Simulation summary

DFT-HSE06 predicts that a neutral Cr-on-Sn antisite in ZnCr2SnO6 (R3) (40-atom cell) has an average nearest-neighbor outward relaxation at the defect site of -0.120 Å and a greatest distance moved by any host atom of 0.179 Å. B3LYP gives Te-site Ge in cinnabar-type mercury telluride (8.33% Ge) (remark: doubtful) a theoretical maximum bandgap in the neighbourhood of the Fermi energy of 0.883 eV. As measured, undoped HgTe (phase not stated) has a band gap of 0.0 eV (zero-gap material). DFT-HSE06 gives the neutral Zn self-interstitial in rhombohedral HgZn5Se6 (R3, No. 146) (24-atom cell) a theoretical maximum bandgap in the neighbourhood of the Fermi energy of 1.154 eV and a theoretical energy separation between the highest filled and lowest empty states of 1.154 eV. DFT-r2SCAN gives Sn-site Bi (site 1 of 2) in rhombohedral NaLiSn2Br6 (R3, No. 146) (1 in 6) a unit-cell parameter a of 7.409 Å, a lattice constant c of 20.21 Å, an average of the 6 shortest interatomic distances from the doping site of 3.073 Å and an atomic volume change ΔΩ/Ω0 of -1.354 %.